Computed values

Crystal	Symmetry	Functional	Mean atomic volume [A^3/atom]
CoTe	#194	r2SCAN	17.2